Computed values

Within HSEsol, CuAg₃Br₄ [R-3m] is found to have a computed smallest direct gap of 1.553 eV.